We ran HSE06 on KSbTe2 in R3m, #160 and found that its computed band gap is 1.03 eV.